DFT-r2SCAN predicts that a neutral zinc vacancy (V_Zn) (site 1 of 3) in rhombohedral Cd1 S4 Zn3 (space group R3m, #160) (32-atom simulation cell) has a mean outward NN displacement Δr around the defect of -0.030 Å and a max. displacement of host atoms of 0.202 Å.
DFT-PBEsol predicts that monoclinic Cd2 Cs1 K1 P2 (space group C2/m, #12) has an electron band mass of 0.05 m_0.
r2SCAN+SOC gives Bi substituting for Ge (next to 6 Hf and 3 Pd) in HfPdGe (space group P31m) (1 in 9) a N(E) within ~0.4 eV of E_F of 0.322 states/eV per atom.
DFT-PBEsol gives monoclinic In1 N4 Zr5 (space group C2/m, #12) a N(E) within ~0.4 eV of E_F of 0.563 states/eV per atom.
DFT-PBEsol gives tetragonal Ag4 Al3 (space group I4/mmm, #139) a volume per atom of 16.2 Å3/atom.
MACE-MPA-0 (machine-learned potential) predicts that rhombohedral Al4 Pt1 Si1 (space group R-3m, #166) has a bulk modulus B_0 of 95 GPa.
DFT-PBEsol predicts that Sn substituting for Ge in TiNi3Ge2 (space group P63/mmc) (1 in 12) has a N(E) within ~0.4 eV of E_F of 0.705 states/eV per atom.
DFT-HSE06 predicts that a neutral tungsten vacancy (V_W) (next to 1 Ge and 9 Si) in orthorhombic Ge1 Si5 W3 (space group Fmm2, #42) (27-atom simulation cell) has a N(E) within ~0.4 eV of E_F of 0.109 states/eV per atom.
DFT-PBEsol predicts that the tetragonal Al2 Sr1 Te4(1 0 1) surface (space group P4/nbm, #125) (7.7 Å thick film) has an EA of 3.74 eV.
DFT-HSE06 predicts that the trigonal Cs1 K1 Na1 P1(10-10) surface (space group P-3m1, #164) (4.5 Å thick film) has a computed direct gap E_g,dir of 0.335 eV.
DFT (LDA) gives a neutral zinc vacancy (V_Zn) (site 3 of 3) in monoclinic Cu1 Hf6 Zn5 (space group C2/m, #12) (24-atom simulation cell) a N(E) within ~0.4 eV of E_F of 0.823 states/eV per atom.
MACE-MPA-0 (machine-learned potential) predicts that a neutral lutetium-on-iron antisite (Lu_Fe) (12-fold site) in hexagonal B1 Fe4 Lu1 (space group P6/mmm, #191) (relative to the pure elements, supercell of 36 atoms) has an energy of formation of 2.33 eV.
DFT-HSE06 predicts that the tetragonal Hg2 I4 Rb2 Sn1(1 0 1) surface (space group I4/mmm, #139) (18.8 Å thick film) has a computed energy band gap of 0.72 eV.
GW (G₀W₀@PBEsol) gives tetragonal B1 Li1 Mg1 N2 (space group I-4m2, #119) a computed maximum bandgap in the neighbourhood of the Fermi energy of 4.206 eV and a computed gap between the highest occupied and lowest unoccupied levels of 4.206 eV.
vdW-DF gives orthorhombic Ba2 Ga3 Si1 (space group Fmmm, #69) a N(E) within ~0.4 eV of E_F of 0.464 states/eV per atom.
DD-RSH-CAM predicts that a bismuth-for-indium substitution (Bi_In) in pyrochlore-type In2Si2O7 (1/8 substitution) has a computed maximum bandgap in the neighbourhood of the Fermi energy of 4.580 eV and a computed gap between the highest occupied and lowest unoccupied levels of 4.580 eV.
DFT-HSE06 predicts that a neutral native sulfur interstitial (S_i) in triclinic Ag2 S3 Se1 Sn1 Sr1 (space group P1, #1) (32-atom simulation cell) has a computed maximum bandgap in the neighbourhood of the Fermi energy of 1.248 eV and a computed gap between the highest occupied and lowest unoccupied levels of 1.248 eV.
DFT-r2SCAN gives Ta substituting for Nb in Rb2NbCl6 (space group Fm-3m) (1 in 4) a ΔE_sub of -0.06 eV.
DFT-r2SCAN predicts that the monoclinic Hg2 In1 Se1(1 1 0) surface (space group C2/m, #12) (3.9 Å thick film) (remark: doubtful: it includes the strain energy of another functional's geometry) has a surface energy σ of 0.20 J m⁻².
DFT-r2SCAN gives MgIn2CuAl3Ge2 (space group Amm2) a N(E) within ~0.4 eV of E_F of 0.329 states/eV per atom and a formation energy referenced to the P-62m phases of Mg3CuAl3Ge2 and In3CuAl3Ge2 of 15.58 meV/atom.
r2SCAN+SOC gives the (111) surface of Ti3In (space group Pm-3m) (11.9 Å film) a N(E) within ~0.2 eV of E_F of 1.410 states/eV per atom.
DFT (LDA) predicts that Rb substituting for Sr in Sr2CaO3 (space group P-3m1) (1 in 8) (remark: doubtful: it includes the strain energy of another functional's geometry) has a ΔE_sub of 4.96 eV.
DFT-HSE06 gives a zinc-for-aluminum substitution (Zn_Al) (site 1 of 5) in monoclinic Al5 As6 In2 Sb1 (space group Cm, #8) (1/10 substitution) a computed maximum bandgap in the neighbourhood of the Fermi energy of 1.450 eV and a computed gap between the highest occupied and lowest unoccupied levels of 0.000 eV.
DFT-HSE06 predicts that the (11-20) surface of LaZnAsN (space group R3m) (4.0 Å film) has a computed energy band gap of 0.00 eV.
DFT-HSE06 gives a tantalum-for-titanium substitution (Ta_Ti) in orthorhombic O3 Sr1 Ti1 (space group Imma, #74) (1/6 substitution) (remark: doubtful: it includes the strain energy of another functional's geometry) a ΔE_sub of 1.19 eV.
DFT-r2SCAN predicts that a neutral aluminum vacancy (V_Al) (site 3 of 4) in monoclinic Al4 Ga1 In3 N8 (space group Cm, #8) (32-atom simulation cell) has a total magnetization of the cell of 3 μB and a maximum local spin moment of 0.586 μB.
PBEsol+DMFT gives a (100)-oriented slab of F4 Pd1 (ca. 12 Å thick, outermost fluorine exchanged for chlorine) a largest persistent d-electron local moment in the paramagnet of 0.109 μB and a highest instantaneous on-site magnetic moment of the d electrons of 1.150 μB.
GAM predicts that a bromine-for-selenium substitution (Br_Se) in a sheet of Pt1 S4 Se2 Ta2 (1/10 substitution) (remark: doubtful: it includes the strain energy of another functional's geometry) has a ΔE_sub of 0.07 eV.
r2SCAN+SOC gives a lead-for-indium substitution (Pb_In) in cubic In1 La7 (space group Fm-3m, #225) (1/4 substitution) a N(E) within ~0.4 eV of E_F of 1.389 states/eV per atom.
DFT-PBEsol predicts that orthorhombic Nb5 Sc1 Ta3 (space group Imm2, #44) has an E_f of 0.08 eV per atom.
DFT-PBEsol predicts that a neutral selenium vacancy (V_Se) in rhombohedral Cr1 K1 Se1 Te1 (space group R3m, #160) (28-atom simulation cell) has a total magnetization of the cell of 23 μB and a maximum local spin moment of 3.308 μB.
DFT-HSE06 gives the tetragonal Ge2 Mo1 Zr2(1 0 1) surface (space group P4/mbm, #127) (9.9 Å thick film) (remark: doubtful: it includes the strain energy of another functional's geometry) a surface energy σ of 2.34 J m⁻².